DFT-PBEsol predicts that the band of the Si-O stretch of OH bonded to Si (mixed with the bend of OH bonded to Si; motion of the slab's own bonds; the lower in wavenumber of 2 such; 2 modes per cell) at the reacting site before the step O-SiMe3* + SiH(NMe2)3 → O-SiH(NMe2)2* + SiMe3(NMe2) (earlier: SiMe3(NMe2) binds at O-H and loses NMe2 as HNMe2) on α-cristobalite SiO₂(101) with a single-silanol density of 4.9 nm⁻² (slab model with a cell area of 1.6 nm²) (remark: such values missed their lab check in r2SCAN+rVV10) has an intensity-weighted mean harmonic frequency of 884 cm⁻¹.